{"compound": "isolated neutral Ca–Y atom pair", "system": "lowest-energy electronic solution found, vs. two non-interacting atoms", "method": "scalar-relativistic ωB97M-V", "remark": "not checked against measurements", "E_int at R = 1.2 Å [eV]": 63.87, "E_int at R = 1.3 Å [eV]": 44.31, "E_int at R = 1.4 Å [eV]": 30.95, "E_int at R = 1.5 Å [eV]": 21.75, "E_int at R = 1.6 Å [eV]": 15.35, "E_int at R = 1.8 Å [eV]": 7.859}
{"compound": "isolated neutral He–Sn atom pair", "system": "lowest-energy electronic solution found, vs. two non-interacting atoms", "method": "scalar-relativistic PBE0", "remark": "not checked against measurements", "E_int at R = 0.35 Å [eV]": 604.0, "E_int at R = 0.4 Å [eV]": 427.3, "E_int at R = 0.45 Å [eV]": 310.9, "E_int at R = 0.5 Å [eV]": 232.3, "E_int at R = 0.6 Å [eV]": 138.7, "E_int at R = 0.7 Å [eV]": 87.26}
{"compound": "isolated neutral Mo–Lu atom pair", "system": "lowest-energy electronic solution found, vs. two non-interacting atoms", "method": "scalar-relativistic CCSD(T)", "remark": "not checked against measurements", "E_int at R = 0.4 Å [eV]": 6851.3, "E_int at R = 0.45 Å [eV]": 4806.2, "E_int at R = 0.5 Å [eV]": 3382.8, "E_int at R = 0.6 Å [eV]": 1759.6, "E_int at R = 0.7 Å [eV]": 992.9, "E_int at R = 0.8 Å [eV]": 583.9}
{"compound": "isolated neutral Zn–La atom pair", "system": "lowest-energy electronic solution found, vs. two non-interacting atoms", "method": "scalar-relativistic Hartree-Fock", "remark": "not checked against measurements", "E_int at R = 0.7 Å [eV]": 778.6, "E_int at R = 0.8 Å [eV]": 465.5, "E_int at R = 0.9 Å [eV]": 281.9, "E_int at R = 1 Å [eV]": 176.8, "E_int at R = 1.1 Å [eV]": 115.4, "E_int at R = 1.2 Å [eV]": 77.75}
{"compound": "isolated neutral K–Te atom pair", "system": "lowest-energy electronic solution found, vs. two non-interacting atoms", "method": "scalar-relativistic MP2", "remark": "not checked against measurements", "E_int at R = 1.2 Å [eV]": 84.53, "E_int at R = 1.3 Å [eV]": 57.77, "E_int at R = 1.4 Å [eV]": 39.57, "E_int at R = 1.5 Å [eV]": 27.31, "E_int at R = 1.6 Å [eV]": 19.05, "E_int at R = 1.8 Å [eV]": 9.277}
{"compound": "isolated neutral C–Ga atom pair", "system": "lowest-energy electronic solution found, vs. two non-interacting atoms", "method": "scalar-relativistic LDA", "remark": "not checked against measurements", "E_int at R = 0.9 Å [eV]": 44.21, "E_int at R = 1 Å [eV]": 27.03, "E_int at R = 1.1 Å [eV]": 15.65, "E_int at R = 1.2 Å [eV]": 8.199, "E_int at R = 1.3 Å [eV]": 3.400, "E_int at R = 1.4 Å [eV]": 0.404}
{"compound": "isolated neutral Cr–Mn atom pair", "system": "lowest-energy electronic solution found, vs. two non-interacting atoms", "method": "scalar-relativistic LDA", "remark": "not checked against measurements", "E_int at R = 1.8 Å [eV]": -1.773, "E_int at R = 2 Å [eV]": -1.733, "E_int at R = 2.2 Å [eV]": -1.664}
{"compound": "isolated neutral Sr–La atom pair", "system": "lowest-energy electronic solution found, vs. two non-interacting atoms", "method": "scalar-relativistic r2SCAN", "remark": "not checked against measurements", "E_int at R = 0.35 Å [eV]": 8259.2, "E_int at R = 0.4 Å [eV]": 5647.8, "E_int at R = 0.45 Å [eV]": 4037.5, "E_int at R = 0.5 Å [eV]": 2991.5, "E_int at R = 0.6 Å [eV]": 1726.6, "E_int at R = 0.7 Å [eV]": 1011.1}
{"compound": "isolated neutral Rh–Au atom pair", "system": "lowest-energy electronic solution found, vs. two non-interacting atoms", "method": "scalar-relativistic CCSD(T)", "remark": "not checked against measurements", "E_int at R = 1.5 Å [eV]": 28.45, "E_int at R = 1.6 Å [eV]": 17.63, "E_int at R = 1.8 Å [eV]": 5.774, "E_int at R = 2 Å [eV]": 0.716, "E_int at R = 2.2 Å [eV]": -1.471, "E_int at R = 2.4 Å [eV]": -2.188}
{"compound": "isolated neutral Se–Sb atom pair", "system": "lowest-energy electronic solution found, vs. two non-interacting atoms", "method": "scalar-relativistic Hartree-Fock", "remark": "not checked against measurements", "E_int at R = 0.3 Å [eV]": 10331.1, "E_int at R = 0.35 Å [eV]": 7013.9, "E_int at R = 0.4 Å [eV]": 4955.6, "E_int at R = 0.45 Å [eV]": 3485.7, "E_int at R = 0.5 Å [eV]": 2520.5, "E_int at R = 0.6 Å [eV]": 1429.4}
{"compound": "isolated neutral F–Ar atom pair", "system": "lowest-energy electronic solution found, vs. two non-interacting atoms", "method": "scalar-relativistic PBE0", "remark": "not checked against measurements", "E_int at R = 0.1 Å [eV]": 11918.9, "E_int at R = 0.125 Å [eV]": 8366.8, "E_int at R = 0.15 Å [eV]": 6171.2, "E_int at R = 0.2 Å [eV]": 3640.5, "E_int at R = 0.25 Å [eV]": 2290.1, "E_int at R = 0.3 Å [eV]": 1520.3}
{"compound": "isolated neutral Si–Ti atom pair", "system": "lowest-energy electronic solution found, vs. two non-interacting atoms", "method": "scalar-relativistic Hartree-Fock", "remark": "not checked against measurements", "E_int at R = 0.45 Å [eV]": 927.8, "E_int at R = 0.5 Å [eV]": 690.2, "E_int at R = 0.6 Å [eV]": 414.2, "E_int at R = 0.7 Å [eV]": 271.3, "E_int at R = 0.8 Å [eV]": 179.1, "E_int at R = 0.9 Å [eV]": 116.2}
{"compound": "an isolated pair of neutral Cs and Bi atoms", "system": "lowest electronic state found, relative to the separate atoms", "method": "scalar-relativistic LDA", "remark": "not checked against measurements", "E_int at R = 0.4 Å [eV]": 9510.0, "E_int at R = 0.45 Å [eV]": 6703.9, "E_int at R = 0.5 Å [eV]": 4883.3, "E_int at R = 0.6 Å [eV]": 2720.4, "E_int at R = 0.7 Å [eV]": 1590.8, "E_int at R = 0.8 Å [eV]": 982.1}
{"compound": "isolated neutral Cu–Cs atom pair", "system": "lowest-energy electronic solution found, vs. two non-interacting atoms", "method": "scalar-relativistic MP2", "remark": "not checked against measurements", "E_int at R = 1.4 Å [eV]": 27.28, "E_int at R = 1.5 Å [eV]": 17.50, "E_int at R = 1.6 Å [eV]": 11.07, "E_int at R = 1.8 Å [eV]": 4.103, "E_int at R = 2 Å [eV]": 1.137, "E_int at R = 2.2 Å [eV]": -0.209}
{"compound": "isolated neutral Mg–Ni atom pair", "system": "lowest-energy electronic solution found, vs. two non-interacting atoms", "method": "scalar-relativistic Hartree-Fock", "remark": "not checked against measurements", "E_int at R = 1.6 Å [eV]": 6.752, "E_int at R = 1.8 Å [eV]": 4.048, "E_int at R = 2 Å [eV]": 2.681, "E_int at R = 2.2 Å [eV]": 2.001}
{"compound": "isolated neutral Mg–Sr atom pair", "system": "lowest-energy electronic solution found, vs. two non-interacting atoms", "method": "scalar-relativistic CCSD(T)", "remark": "not checked against measurements", "E_int at R = 2.2 Å [eV]": 4.185, "E_int at R = 2.4 Å [eV]": 2.866, "E_int at R = 2.6 Å [eV]": 1.881, "E_int at R = 2.8 Å [eV]": 1.142, "E_int at R = 3 Å [eV]": 0.658, "E_int at R = 3.25 Å [eV]": 0.299}
{"compound": "isolated neutral Mn–Kr atom pair", "system": "lowest-energy electronic solution found, vs. two non-interacting atoms", "method": "scalar-relativistic MP2", "remark": "not checked against measurements", "E_int at R = 0.35 Å [eV]": 4191.2, "E_int at R = 0.4 Å [eV]": 2855.6, "E_int at R = 0.45 Å [eV]": 2018.3, "E_int at R = 0.5 Å [eV]": 1477.7, "E_int at R = 0.6 Å [eV]": 844.1, "E_int at R = 0.7 Å [eV]": 502.9}
{"compound": "isolated neutral Se–Zr atom pair", "system": "lowest-energy electronic solution found, vs. two non-interacting atoms", "method": "scalar-relativistic ωB97M-V", "remark": "not checked against measurements", "E_int at R = 0.3 Å [eV]": 8623.0, "E_int at R = 0.35 Å [eV]": 5807.3, "E_int at R = 0.4 Å [eV]": 4019.0, "E_int at R = 0.45 Å [eV]": 2897.4, "E_int at R = 0.5 Å [eV]": 2148.1, "E_int at R = 0.6 Å [eV]": 1141.1}
{"compound": "isolated neutral Be–Cl atom pair", "system": "lowest-energy electronic solution found, vs. two non-interacting atoms", "method": "scalar-relativistic MP2", "remark": "not checked against measurements", "E_int at R = 0.07 Å [eV]": 8843.6, "E_int at R = 0.1 Å [eV]": 5260.5, "E_int at R = 0.125 Å [eV]": 3707.6, "E_int at R = 0.15 Å [eV]": 2751.5, "E_int at R = 0.2 Å [eV]": 1685.2, "E_int at R = 0.25 Å [eV]": 1119.1}
{"compound": "isolated neutral Ar–Zn atom pair", "system": "lowest-energy electronic solution found, vs. two non-interacting atoms", "method": "scalar-relativistic r2SCAN", "remark": "not checked against measurements", "E_int at R = 1.1 Å [eV]": 53.99, "E_int at R = 1.2 Å [eV]": 36.25, "E_int at R = 1.3 Å [eV]": 24.41, "E_int at R = 1.4 Å [eV]": 16.56, "E_int at R = 1.5 Å [eV]": 11.37, "E_int at R = 1.6 Å [eV]": 7.935}
{"compound": "isolated neutral Zn–Nb atom pair", "system": "lowest-energy electronic solution found, vs. two non-interacting atoms", "method": "scalar-relativistic LDA", "remark": "not checked against measurements", "E_int at R = 1.3 Å [eV]": 34.14, "E_int at R = 1.4 Å [eV]": 22.30, "E_int at R = 1.5 Å [eV]": 14.59, "E_int at R = 1.6 Å [eV]": 9.369, "E_int at R = 1.8 Å [eV]": 3.465, "E_int at R = 2 Å [eV]": 0.747}
{"compound": "isolated neutral Re–Hg atom pair", "system": "lowest-energy electronic solution found, vs. two non-interacting atoms", "method": "scalar-relativistic LDA", "remark": "not checked against measurements; lacks spin-orbit coupling, which matters here", "E_int at R = 1.2 Å [eV]": 132.5, "E_int at R = 1.3 Å [eV]": 86.09, "E_int at R = 1.4 Å [eV]": 56.64, "E_int at R = 1.5 Å [eV]": 37.68, "E_int at R = 1.6 Å [eV]": 24.97, "E_int at R = 1.8 Å [eV]": 10.64}
{"compound": "isolated neutral S–Sr atom pair", "system": "lowest-energy electronic solution found, vs. two non-interacting atoms", "method": "scalar-relativistic PBE0", "remark": "not checked against measurements", "E_int at R = 0.2 Å [eV]": 11166.9, "E_int at R = 0.25 Å [eV]": 6843.0, "E_int at R = 0.3 Å [eV]": 4459.7, "E_int at R = 0.35 Å [eV]": 3076.3, "E_int at R = 0.4 Å [eV]": 2222.0, "E_int at R = 0.45 Å [eV]": 1630.7}
{"compound": "isolated neutral Kr–Ag atom pair", "system": "lowest-energy electronic solution found, vs. two non-interacting atoms", "method": "scalar-relativistic CCSD(T)", "remark": "not checked against measurements", "E_int at R = 0.45 Å [eV]": 3455.7, "E_int at R = 0.5 Å [eV]": 2481.1, "E_int at R = 0.7 Å [eV]": 840.1, "E_int at R = 0.8 Å [eV]": 517.8, "E_int at R = 0.9 Å [eV]": 316.9, "E_int at R = 1 Å [eV]": 195.8}